Computed values

crystal & symmetry & case & theory & remark & result & measured \\
\hline
L12 TiRh$_{3}$(111) slab & - & 11.0 Å thick film & MS-PBEl & - & density of states N(E) averaged over approximately E$_{F}$ ± 0.2 eV 0.911 states/eV per atom & - \\
ZnTe (zinc telluride) & F$\bar{4}$3m, No. 216 & beryllium incorporated on the zinc sublattice, 1 out of 16 & Hartree-Fock & - & theoretical widest DOS gap near the Fermi level E$_{F}$ 7.776 eV; theoretical energy gap between occupied and unoccupied states 7.776 eV & undoped ZnTe (sphalerite, F-43m): band gap 2.2 eV \\
intermetallic Mg$_{2}$Pt$_{3}$Pd$_{8}$(010) slab & P$\bar{1}$, No. 2 & 5.9 Å thick film & rev-vdW-DF2 & - & work function φ 4.5 eV & - \\
intermetallic NbMnFeAl & F$\bar{4}$3m, No. 216 & tantalum incorporated on the niobium sublattice, 1 out of 8 & r²SCAN+rVV10 & - & density of states N(E) averaged over approximately E$_{F}$ ± 0.4 eV 0.551 states/eV per atom; near-E$_{F}$ spin polarization -17.75 %; total magnetic moment per cell 39.59 μ_B; largest single-site spin moment (m$_{max}$) 3.470 μ_B & - \\
magnesium cadmium mercury sulfide (MgCd$_{4}$Hg$_{3}$S$_{8}$) & P3m1, No. 156 & - & DFT (r2SCAN) & - & lattice constant a 4.158 angstrom; c-axis length 27.03 angstrom & - \\
U$_{2}$PN$_{2}$(10$\bar{1}$1) slab & P$\bar{3}$m1, No. 164 & 8.7 Å thick film & SevenNet-0 (machine-learned potential) & - & specific surface energy 1.6 J m-2 & - \\
Sc2HfIn & P4/mmm & - & DFT-PBEsol & - & lattice constant a 3.240 angstrom; c-axis length 8.374 angstrom & - \\
Y$_{8}$C$_{4}$Bi & C2/m, No. 12 & - & DFT-PBEsol & - & wavenumber of the lowest-lying optical phonon at the Brillouin zone centre (negative if imaginary) 45.87 1/cm & - \\
ordered Hf$_{0.5}$Zr$_{0.5}$Au & P4mm, No. 99 & - & DFT-PBEsol & - & volume 19 Å3/atom & - \\
Mg$_{3}$Y$_{3}$IrAgCu & P3, No. 143 & neutral magnesium-on-yttrium antisite, periodic cell with 27 atoms & vdW-DF3-opt2 & - & density of states N(E) averaged over approximately E$_{F}$ ± 0.4 eV 0.706 states/eV per atom & - \\
FrCdP & P4/nmm & (100) surface, 6.7 Å film & DFT (r2SCAN) & - & conduction band minimum below the vacuum level 2.5 eV & - \\
AlVO$_{4}$ (aluminium vanadate) & Fd$\bar{3}$m, No. 227 & - & DFT (r2SCAN) & doubtful: the cells may differ in a second way, such as a distortion that only some of them made, so their differences needn't come from the stated change & theoretical electronic band gap 3.2 eV & - \\
intermetallic Ir$_{3}$RhIn$_{4}$ & I4/mmm, No. 139 & - & hybrid DFT (HSE06) & - & theoretical electronic band gap 0.0 eV & - \\
Sr2TiAlO6 & Fm-3m & - & DFT-PBEsol & - & density of states N(E) averaged over approximately E$_{F}$ ± 0.4 eV 0.471 states/eV per atom & - \\
W3MoSSe7 & Cm & neutral W vacancy (next to 6 Se), 24-atom cell, from the pure elements & r²SCAN+D3(BJ) & - & formation enthalpy 4.8 eV & - \\
ordered WGe$_{0.5}$Si$_{1.5}$(001) slab & P2$_{1}$/m, No. 11 & 7.9 Å thick film & hybrid DFT (HSE06) & doubtful: it includes the strain energy of another functional's geometry & specific surface energy 2.6 J m-2 & - \\
CaCdPH(11$\bar{2}$0) slab & P6$_{3}$mc, No. 186 & 4.2 Å thick film & HISS & - & theoretical electronic band gap 3.0 eV & - \\
silver gold vanadium selenide (Ag$_{2}$AuVSe$_{4}$) & P$\bar{4}$2m, No. 111 & - & SCAN+rVV10 & doubtful: the cell and its end members may not have kept one structure & formation energy referenced to the P$\bar{4}$3m phases of Au$_{3}$VSe$_{4}$ and Ag$_{3}$VSe$_{4}$ -0.372 meV atom⁻¹ & - \\
O4PdPtRb2 & Pm, no. 6 & neutral rubidium monovacancy (next to 6 O and 3 Pt), 32-atom supercell, referenced to the pure elements & hybrid DFT (HSE06) & doubtful: it includes the strain energy of another functional's geometry & formation enthalpy 3.4 eV & - \\
delafossite ScCuO$_{2}$(11$\bar{2}$0) slab & R$\bar{3}$m, No. 166 & 6.4 Å thick film & DFT (LDA) & - & conduction band minimum below the vacuum level 2.3 eV & - \\
ZrCo2BSi & I4mm & Pd substituting for Co, 1 in 10 & DFT (r2SCAN) & - & substitution energy 0.4 eV & - \\
iron nickel silicide (FeNi$_{14}$Si) & P4/mmm, No. 123 & neutral interstitial hydrogen, periodic cell with 32 atoms & r²SCAN+rVV10 & - & density of states N(E) averaged over approximately E$_{F}$ ± 0.4 eV 0.945 states/eV per atom; near-E$_{F}$ spin polarization -62.94 %; total magnetic moment per cell 22.43 μ_B; largest single-site spin moment (m$_{max}$) 3.139 μ_B & - \\
yttrium iron palladium silicide (YFePdSi$_{2}$) & I$\bar{4}$m2, No. 119 & - & DFT (LDA) & doubtful: it includes the strain energy of another functional's geometry & heat of formation -0.9 eV atom⁻¹ & - \\
YAgOSe & R$\bar{3}$m, No. 166 & chlorine incorporated on the selenium sublattice, 1 out of 8 & r²SCANh & doubtful & theoretical widest DOS gap near the Fermi level E$_{F}$ 0.559 eV; total magnetic moment per cell 0.500 μ_B; largest single-site spin moment (m$_{max}$) 0.051 μ_B & - \\
LaAgOSe & P4/nmm, No. 129 & - & HISS+SOC & - & effective mass of electrons 0.30 mₑ & - \\
cadmium aluminum tin oxide (CdAl$_{2}$SnO$_{6}$) & R3, No. 146 & - & hybrid DFT (HSE06) & - & theoretical widest DOS gap near the Fermi level E$_{F}$ 3.939 eV; theoretical energy gap between occupied and unoccupied states 3.939 eV & - \\
intermetallic Pt$_{4}$Cu(100) slab & I4/m, No. 87 & 9.1 Å thick film & r²SCAN+rVV10 & - & work function φ 5.3 eV & - \\
Co2Ni2InSb & P-6m2 & (11-20) surface, 4.2 Å film & DFT-PBEsol & not the ground state & density of states N(E) averaged over approximately E$_{F}$ ± 0.2 eV 1.445 states/eV per atom; near-E$_{F}$ spin polarization -58.14 %; largest single-site spin moment (m$_{max}$) 1.403 μ_B & - \\
TiSnSSe$_{3}$ & Cm, No. 8 & two-dimensional structure, 1 ML & r²SCAN+D3(BJ) & - & energy of cleavage 0.3 J m-2 & - \\
intermetallic LaIrZn(11$\bar{2}$0) slab & P$\bar{6}$m2, No. 187 & 4.3 Å thick film & DFT (LDA) & - & work function φ 3.3 eV & - \\
VNbO4 & I-4m2 & - & EV93 & - & density of states N(E) averaged over approximately E$_{F}$ ± 0.4 eV 0.502 states/eV per atom; near-E$_{F}$ spin polarization 91.05 %; largest single-site spin moment (m$_{max}$) 1.780 μ_B & - \\
LaGa & Cmcm & - & DFT (LDA) & - & density of states N(E) averaged over approximately E$_{F}$ ± 0.4 eV 0.629 states/eV per atom & - \\